Relaxed structures from a DFT study of N on O's site in LaAlO3 (R-3c)

They can include metastable forms and reference structures, such as a clean host or a free molecule. Learned potentials proposed many of the starting structures, and made any amorphous part.

A periodic cell (Al32La32NO95, charge +2, net moment 1 μB), relaxed in HSE06:
160
Lattice="0 0 -13.1112 0 -12.3987 4.3704 -10.7376 6.1994 4.3704" pbc="T T T"
O -1.233 -2.219 -9.91
O -0.137 -4.692 -9.77
O -2.825 -0.04 -9.773
La -0.003 0 -9.813
Al -2.686 -7.748 -8.737
Al -5.365 -3.098 -8.74
Al -2.684 1.55 -8.732
Al -10.678 6.156 -8.707
O -2.557 -6.141 -7.721
O -5.23 -1.499 -7.713
La -2.684 -1.543 -7.655
O -7.92 3.153 -7.724
La -2.73 -10.818 -7.578
O -1.444 -8.588 -7.579
O -4.124 -8.341 -7.631
La -5.376 -6.195 -7.64
O -4.126 -3.957 -7.585
O -6.806 -3.691 -7.641
O -1.44 -3.686 -7.646
O -6.807 0.691 -7.59
O -1.441 0.683 -7.593
O -9.489 0.96 -7.638
O -4.119 0.958 -7.633
O -9.491 5.339 -7.566
Al -5.376 -9.294 -6.552
Al -0.005 -9.294 -6.564
Al -2.689 -4.643 -6.559
Al -5.365 0.003 -6.552
O -1.248 -10.256 -5.48
O -3.929 -9.98 -5.515
O -3.93 -5.605 -5.472
O -6.617 -5.336 -5.525
O -1.244 -5.345 -5.528
La -5.372 -3.109 -5.461
La -10.675 -3 -5.471
O -6.61 -0.958 -5.472
O -1.235 -0.959 -5.471
O -9.304 -0.701 -5.522
O -3.916 -0.675 -5.505
La -8.054 1.546 -5.459
O -9.289 3.686 -5.471
O -5.512 -7.796 -5.393
O -0.125 -7.8 -5.388
La -2.689 -7.746 -5.448
O -8.187 -3.147 -5.392
O -2.816 -3.148 -5.396
O -5.509 1.501 -5.395
Al -5.373 -6.198 -4.37
Al -2.675 -1.551 -4.365
Al -8.042 -1.543 -4.367
Al -10.734 3.105 -4.376
Al -5.372 3.1 -4.376
O -10.633 -4.581 -3.406
O -5.236 -4.598 -3.35
O -7.912 0.053 -3.352
O -10.594 4.702 -3.351
La -5.363 -9.292 -3.282
O -2.541 -9.253 -3.342
La -0.005 -9.294 -3.268
O -6.813 -6.786 -3.267
O -1.439 -6.795 -3.266
La -2.694 -4.659 -3.276
La -8.04 -4.637 -3.283
O -9.495 -2.134 -3.274
O -4.119 -2.141 -3.264
La -10.73 0.022 -3.281
La -5.387 -0.009 -3.278
O -2.5 0.051 -3.313
O -6.813 2.514 -3.273
La -8.057 4.651 -3.277
O -4.126 -7.063 -3.219
O -6.81 -2.408 -3.217
O -1.438 -2.422 -3.223
O -9.499 2.235 -3.217
O -4.14 2.24 -3.227
Al 0.001 -12.397 -2.197
Al -2.685 -7.753 -2.181
Al -8.05 -7.749 -2.181
Al -5.376 -3.103 -2.188
Al -0.004 -3.102 -2.188
Al -8.048 1.552 -2.188
O -6.609 -8.441 -1.159
O -9.303 -3.808 -1.18
O -3.932 -3.796 -1.153
O -6.598 0.866 -1.158
La -2.676 -10.848 -1.109
O -3.928 -8.712 -1.103
O -1.246 -8.44 -1.137
La -5.362 -6.197 -1.102
La -0.004 -6.209 -1.089
O -6.618 -4.058 -1.108
O -1.251 -4.06 -1.106
La -8.048 -1.552 -1.096
La -2.723 -1.62 -1.091
O -9.293 0.593 -1.102
O -3.908 0.584 -1.098
La -10.725 3.092 -1.11
La -5.386 3.1 -1.08
O -0.141 -10.898 -1.024
O -8.182 -6.255 -1.012
O -2.824 -6.253 -1.021
O -5.5 -1.603 -1.024
O -0.139 -1.605 -1.022
O -8.185 3.052 -1.028
Al -2.685 -4.657 0.001
Al -8.055 -4.65 -0.005
Al -10.733 -0.004 0.002
Al -5.365 -0.003 0.002
O -5.235 -7.695 1.018
O -2.547 -3.051 1.021
O -7.929 -3.046 1.011
O -10.607 1.596 1.018
O -5.233 1.6 1.028
O -1.426 -9.892 1.14
La -2.679 -7.727 1.082
O -1.438 -5.512 1.148
O -9.496 -5.238 1.099
O -4.12 -5.243 1.105
La -5.372 -3.096 1.092
La -0.008 -3.113 1.101
O -6.813 -0.591 1.097
O -1.455 -0.564 1.069
La -8.047 1.553 1.084
O -6.808 3.787 1.148
O -9.486 4.048 1.095
O -6.808 -5.499 1.157
O -9.495 -0.854 1.157
O -4.136 -0.869 1.157
Al -2.747 -10.807 2.153
Al -5.368 -6.196 2.184
Al -8.053 -1.549 2.181
Al -2.69 -1.544 2.179
N -1.276 -11.568 3.235
O -9.302 -6.88 3.228
O -3.927 -6.893 3.217
O -6.61 -2.242 3.213
O -9.299 2.405 3.212
O -6.613 -7.156 3.264
O -1.245 -7.145 3.268
La -8.044 -4.645 3.276
La -2.678 -4.644 3.27
O -9.298 -2.507 3.265
O -3.922 -2.506 3.274
O -8.184 -0.051 3.348
La -5.37 -0.004 3.276
O -6.616 2.146 3.266
O -2.824 -9.352 3.361
O -5.496 -4.699 3.35
Al -8.041 -7.753 4.364
Al -10.732 -3.1 4.376
Al -8.051 1.55 4.369
La -10.675 -6.223 5.374
O -7.918 -6.152 5.388
O -10.593 -1.499 5.399
O -9.49 -3.962 5.52
La -8.046 -1.546 5.457
Al -10.736 0.014 6.549
Al -8.054 -4.65 6.551
La -8.032 -7.758 7.633
O -9.308 -5.619 7.625

A periodic cell (Al32La32NO95, net moment 1 μB), relaxed in HSE06:
160
Lattice="0 0 -13.1112 0 -12.3987 4.3704 -10.7376 6.1994 4.3704" pbc="T T T"
La -0.006 -3.098 -12.013
O -1.401 -0.644 -11.959
Al -2.681 -1.557 -10.914
O -0.193 -4.652 -9.831
La -2.686 -4.65 -9.83
O -1.266 -2.176 -9.801
La -5.371 0.003 -9.831
O -2.885 -0.004 -9.827
La -0.003 -0.009 -9.829
Al -5.368 -3.099 -8.74
Al -0.001 -3.104 -8.735
Al -2.684 1.548 -8.742
Al -8.054 1.554 -8.74
Al -10.708 6.184 -8.722
O -1.433 -8.692 -7.66
La -5.362 -6.201 -7.65
O -4.114 -4.039 -7.655
O -6.795 0.608 -7.664
O -1.428 0.612 -7.657
O -9.473 5.251 -7.651
O -4.115 -8.364 -7.645
O -2.49 -6.202 -7.65
La -0.001 -6.201 -7.648
O -6.803 -3.706 -7.649
O -1.428 -3.716 -7.632
O -5.17 -1.551 -7.64
La -2.681 -1.55 -7.643
O -9.48 0.942 -7.637
O -4.112 0.939 -7.637
O -7.851 3.097 -7.643
Al -0.005 -9.302 -6.566
Al -8.039 -4.652 -6.554
Al -2.682 -4.65 -6.553
Al -5.366 0.005 -6.553
O -1.256 -10.244 -5.477
O -3.942 -9.915 -5.454
La -8.04 -7.754 -5.463
La -2.685 -7.754 -5.469
O -0.194 -7.752 -5.467
O -5.554 -7.748 -5.467
O -3.924 -5.589 -5.466
O -6.592 -5.252 -5.471
O -1.251 -5.256 -5.456
O -8.237 -3.097 -5.466
La -5.366 -3.094 -5.463
O -2.88 -3.093 -5.463
La -0.002 -3.099 -5.461
O -6.623 -0.932 -5.471
O -1.252 -0.93 -5.467
O -9.309 -0.618 -5.46
La -8.056 1.551 -5.464
O -5.569 1.558 -5.471
O -9.309 3.71 -5.469
O -9.244 -5.605 -5.446
O -3.936 -0.599 -5.439
Al -5.36 -6.196 -4.374
Al -0.003 -6.198 -4.373
Al -8.051 -1.548 -4.371
Al -2.679 -1.546 -4.363
La -5.363 -9.298 -3.278
O -2.489 -9.298 -3.283
O -4.116 -7.137 -3.284
O -6.796 -6.807 -3.277
O -1.436 -6.804 -3.283
O -10.55 -4.647 -3.294
La -8.048 -4.65 -3.283
O -5.171 -4.645 -3.278
La -2.682 -4.646 -3.28
O -6.797 -2.485 -3.287
O -1.427 -2.492 -3.291
O -9.484 -2.164 -3.277
O -4.111 -2.154 -3.26
O -7.865 0 -3.278
La -5.376 0.002 -3.275
O -2.47 0.002 -3.255
O -9.485 2.16 -3.286
O -4.124 2.161 -3.3
O -6.801 2.486 -3.27
O -10.543 4.649 -3.273
Al -8.049 -7.75 -2.185
Al -2.68 -7.744 -2.193
Al -5.371 -3.099 -2.184
Al -0.003 -3.093 -2.186
Al -8.06 1.55 -2.184
La -2.679 -10.841 -1.096
O -0.185 -10.844 -1.097
O -3.932 -8.683 -1.102
O -6.621 -8.356 -1.085
O -1.236 -8.345 -1.113
O -8.246 -6.202 -1.093
La -5.368 -6.197 -1.096
O -2.874 -6.194 -1.096
La -0.001 -6.189 -1.098
O -6.624 -4.042 -1.103
O -1.257 -4.026 -1.097
O -9.309 -3.717 -1.096
O -3.943 -3.709 -1.08
La -8.061 -1.551 -1.094
O -5.575 -1.557 -1.085
La -2.704 -1.545 -1.08
O -0.204 -1.535 -1.099
O -9.317 0.612 -1.102
O -3.996 0.618 -1.129
O -6.65 0.937 -1.074
O -8.251 3.103 -1.095
La -5.375 3.094 -1.091
Al -5.37 -9.296 -0.004
Al -0.003 -9.289 -0.011
Al -8.054 -4.651 -0.005
Al -2.685 -4.646 0
Al -5.382 0.001 -0.003
O -1.461 -9.872 1.052
La -8.05 -7.748 1.092
O -5.177 -7.749 1.09
La -2.687 -7.736 1.084
O -6.8 -5.584 1.087
O -1.427 -5.582 1.083
O -9.482 -5.26 1.097
O -4.115 -5.264 1.098
La -10.736 -3.099 1.087
O -7.861 -3.097 1.087
La -5.369 -3.099 1.093
O -2.496 -3.104 1.101
O -9.486 -0.939 1.084
O -4.1 -0.93 1.074
O -6.797 -0.612 1.107
O -5.178 1.548 1.095
La -2.688 1.523 1.093
O -10.543 1.55 1.098
La -8.055 1.551 1.092
O -6.797 3.712 1.082
O -9.479 4.039 1.101
Al -2.71 -10.825 2.164
Al -10.735 -6.197 2.184
Al -5.368 -6.201 2.184
Al 0.001 -6.195 2.182
Al -8.054 -1.548 2.185
Al -5.366 3.098 2.183
N -1.263 -11.485 3.278
O -2.881 -9.299 3.273
O -6.62 -7.139 3.268
O -1.252 -7.139 3.265
O -9.303 -6.808 3.282
O -3.936 -6.812 3.283
La -8.049 -4.647 3.273
O -5.56 -4.65 3.277
O -9.297 -2.49 3.274
O -3.946 -2.487 3.269
O -6.622 -2.158 3.286
O -8.251 0.006 3.275
O -6.627 2.166 3.268
O -9.314 2.498 3.294
Al -2.682 -7.755 4.368
Al -8.049 -7.748 4.368
La -10.711 -6.192 5.451
O -7.856 -6.194 5.454
O -9.496 -4.035 5.473
O -10.54 -1.544 5.457
La -8.047 -1.545 5.457
La -10.714 -3.079 7.619

A periodic cell (Al32La32NO95, charge -1), relaxed in HSE06:
160
Lattice="0 0 -13.1112 0 -12.3987 4.3704 -10.7376 6.1994 4.3704" pbc="T T T"
La -0.038 -0.028 -9.899
O -1.248 -7.128 -9.832
O -0.194 -4.645 -9.842
O -3.948 -2.486 -9.823
O -1.288 -2.196 -9.772
O -2.916 -0.007 -9.789
O -6.621 2.168 -9.831
Al -0.006 -3.106 -8.734
Al -2.69 1.546 -8.736
O -1.429 -8.689 -7.659
La -0.005 -6.198 -7.651
O -4.119 -4.047 -7.653
La -2.684 -1.555 -7.654
O -6.808 0.603 -7.654
O -1.436 0.605 -7.653
O -9.42 5.271 -7.691
O -2.494 -6.211 -7.633
O -1.425 -3.736 -7.628
O -5.181 -1.554 -7.635
O -4.125 0.95 -7.628
O -7.85 3.09 -7.633
Al -5.371 0.004 -6.551
Al 0.001 0 -6.565
Al -2.683 -4.654 -6.55
O -1.252 -10.246 -5.474
La -2.685 -7.758 -5.471
O -5.56 -7.741 -5.476
O -0.197 -7.746 -5.471
O -9.291 -5.571 -5.47
O -3.93 -5.585 -5.459
O -6.613 -5.252 -5.456
La -10.734 -3.096 -5.463
O -8.241 -3.085 -5.475
La -5.366 -3.095 -5.459
O -2.877 -3.095 -5.471
La -0.001 -3.097 -5.464
O -6.616 -0.932 -5.458
O -1.249 -0.932 -5.461
O -9.299 -0.598 -5.458
O -3.935 -0.602 -5.453
La -2.682 1.547 -5.464
La -8.062 1.558 -5.472
O -5.571 1.558 -5.468
O -9.323 3.73 -5.477
O -3.94 -9.902 -5.445
O -1.249 -5.256 -5.447
Al -5.361 -6.201 -4.371
Al -0.004 -6.203 -4.367
Al -2.684 -1.551 -4.364
Al -8.05 -1.543 -4.368
Al -5.373 3.096 -4.367
La -5.369 -9.298 -3.282
O -2.484 -9.307 -3.272
O -4.11 -7.15 -3.29
O -6.775 -6.82 -3.271
O -1.439 -6.813 -3.283
La -8.049 -4.658 -3.282
O -5.17 -4.658 -3.267
O -10.505 -4.613 -3.298
La -2.683 -4.643 -3.273
O -6.803 -2.497 -3.285
O -1.429 -2.501 -3.295
O -4.129 -2.174 -3.297
O -9.482 -2.14 -3.273
O -7.852 -0.002 -3.269
La -5.36 -0.009 -3.272
O -2.494 -0.007 -3.272
O -4.124 2.146 -3.283
O -9.481 2.153 -3.296
O -6.806 2.487 -3.281
O -10.545 4.634 -3.26
La -8.061 4.651 -3.284
Al -8.044 -7.745 -2.19
Al -2.679 -7.748 -2.19
Al -10.733 -3.095 -2.192
Al -5.361 -3.096 -2.183
Al -8.048 1.551 -2.19
O -0.135 -1.531 -1.159
O -0.192 -10.839 -1.107
O -3.933 -8.682 -1.091
O -6.625 -8.353 -1.078
O -1.245 -8.343 -1.093
O -8.245 -6.19 -1.108
La -5.37 -6.197 -1.094
O -2.872 -6.186 -1.113
La -0.002 -6.187 -1.086
O -6.616 -4.034 -1.09
O -1.249 -4.008 -1.075
O -9.302 -3.696 -1.084
O -3.935 -3.703 -1.082
La -8.053 -1.549 -1.094
O -5.566 -1.539 -1.106
O -9.302 0.618 -1.091
O -3.919 0.613 -1.077
O -6.611 0.949 -1.089
O -8.242 3.106 -1.114
La -2.641 -1.531 -1.029
Al -0.002 -9.295 -0.006
Al -8.061 -4.654 -0.004
Al -2.693 -4.656 0.003
Al -5.375 -0.002 0.005
Al -0.006 0.003 0
Al -8.05 4.646 -0.008
O -1.448 -9.903 1.064
O -5.178 -7.767 1.106
La -2.686 -7.749 1.095
O -6.807 -5.602 1.083
O -1.439 -5.607 1.079
O -9.479 -5.262 1.103
O -4.132 -5.294 1.078
O -2.542 -3.157 1.136
La -10.735 -3.112 1.084
O -7.862 -3.108 1.101
La -5.365 -3.108 1.095
La -0.039 -3.033 1.092
O -9.498 -0.952 1.085
O -4.178 -0.959 1.114
O -6.831 -0.61 1.079
N -1.424 -0.637 1.089
O -10.549 1.536 1.112
O -5.186 1.54 1.105
La -2.649 1.488 1.092
La -8.052 1.555 1.094
O -6.8 3.702 1.079
O -9.478 4.014 1.064
La -10.734 6.196 1.096
Al -2.678 -10.846 2.178
Al -5.371 -6.208 2.184
Al 0 -6.19 2.18
Al -8.06 -1.549 2.181
Al -2.685 -1.543 2.183
Al -10.729 3.102 2.176
Al -5.364 3.095 2.182
O -1.217 -11.425 3.229
La -5.36 -9.303 3.284
O -2.873 -9.285 3.255
O -6.616 -7.136 3.278
O -9.3 -6.803 3.281
O -3.934 -6.803 3.286
La -8.058 -4.649 3.271
O -5.564 -4.646 3.265
La -2.686 -4.639 3.276
O -9.303 -2.483 3.277
O -6.626 -2.153 3.284
O -8.251 0.007 3.268
La -5.373 -0.001 3.276
O -9.299 2.497 3.28
Al -2.683 -7.756 4.372
Al -5.372 -3.099 4.37
Al -8.061 1.555 4.373
O -4.127 -8.354 5.459
O -7.861 -6.207 5.469
La -5.367 -6.202 5.462
O -9.489 -4.041 5.451
O -6.805 -3.716 5.459
O -10.543 -1.554 5.47
La -8.055 -1.547 5.462
O -9.49 0.935 5.459
Al -8.053 -4.647 6.554
La -8.061 -7.742 7.648
